Computed values

HSE gives Sr on Zr's site next to a vacancy of O in monoclinic ZrO2 [P21/c] (charge -1, spin 1/2, on the O site with 3 Zr at a mean 2.09 Å, about C1 symmetry, nucleus: O with 4 Zr at 2.17 to 2.30 Å, 2.18 Å from the atom with the most spin) a ¹⁷O HFC principal value A_ii (lowest in magnitude) of -21.0 MHz, a principal component of A(¹⁷O) with the second-largest magnitude of -21.1 MHz, a largest-magnitude principal value of the ¹⁷O hyperfine tensor of -27.4 MHz and a core contribution to the ¹⁷O Fermi contact term of 1.27 MHz. HSE gives the complex formed by a calcium-on-hafnium substitution and a sulfur-on-oxygen substitution in baddeleyite-type hafnium dioxide (charge +1, spin 1/2, on the O site with 3 Hf at a mean 2.08 Å, about C1 symmetry, nucleus: O with 3 Hf at 2.07 to 2.27 Å and 1 Ca at 2.33 Å, 3.27 Å from the atom with the most spin) (remark: this charge is never the stable one) a ¹⁷O HFC principal value A_ii (lowest in magnitude) of -1.05 MHz, a principal component of A(¹⁷O) with the second-largest magnitude of -1.09 MHz, a largest-magnitude principal value of the ¹⁷O hyperfine tensor of -8.01 MHz and a core contribution to the ¹⁷O Fermi contact term of 1.81 MHz. HSE predicts that the complex formed by a magnesium-on-silicon substitution and a tin-on-silicon substitution in α-quartz silicon(IV) oxide [P3221] (charge -1, spin 1/2, about C1 symmetry, nucleus: O with 1 Si at 1.60 Å and 1 Mg at 1.91 Å, 2.31 Å from the atom with the most spin) (remark: HSE06, which gave the structure, may spread the hole too far) has a ¹⁷O HFC principal value A_ii (lowest in magnitude) of -11.6 MHz, a principal component of A(¹⁷O) with the second-largest magnitude of -12.6 MHz, a largest-magnitude principal value of the ¹⁷O hyperfine tensor of -177 MHz and a core contribution to the ¹⁷O Fermi contact term of 45.9 MHz. HSE predicts that a gold-on-gallium substitution in β-gallia (charge +1, spin 1/2, on the Ga site with 6 O at a mean 2.00 Å, about C1 symmetry, nucleus: O with 2 Ga at 1.87 to 2.00 Å and 1 Au at 2.00 Å, 2.0 Å from the atom with the most spin) has a ¹⁷O HFC principal value A_ii (lowest in magnitude) of -6.38 MHz, a principal component of A(¹⁷O) with the second-largest magnitude of -6.66 MHz, a largest-magnitude principal value of the ¹⁷O hyperfine tensor of -24.9 MHz and a core contribution to the ¹⁷O Fermi contact term of 4.53 MHz.